Crystal, Space group, System, Method, Result
intermetallic Sr2PtIn6(10-10), No. 164, film thickness 11.4 Å, DFT-r2SCAN, specific surface energy 0.53 J m⁻²
SnPbLi2S2Se2, No. 5, "phosphorus replacing sulfur (P_S), 1 out of 8", DFT-PBEsol, total spin moment per cell 1 μ_B; largest local spin magnetic moment μ_spin 0.335 μ_B
intermetallic Mg2CuAl(110), No. 99, film thickness 8.5 Å, DFT-r2SCAN, vacuum work function 3.93 eV
Ti2VSe6, C2/m, -, rVV10, bulk modulus 36 GPa
intermetallic La3TiPd12, No. 123, "hafnium replacing lanthanum (Hf_La) (site 1 of 2), 1 out of 6", DFT-PBEsol, electronic DOS in a window of about ±0.4 eV centered on the Fermi energy 0.270 states/eV per atom
intermetallic CoCu3Al6(11-20), No. 156, film thickness 4.1 Å, WC, electronic DOS in a window of about ±0.2 eV centered on the Fermi energy 0.540 states/eV per atom
intermetallic MoAl5, No. 167, "zinc replacing molybdenum (Zn_Mo), 1 out of 8", DFT-PBEsol, substitution energy E_sub 2.74 eV
Cu3Ni3Sn2, Pm, -, DFT-r2SCAN, calculated band gap E_g 0.00 eV